| compound | symmetry | system | functional | strain along the (001) plane normal [%] |
|---|---|---|---|---|
| K2BeGeTe4 | I-4 | +1% biaxial strain in the (001) plane | r2SCAN meta-GGA | -1.379 |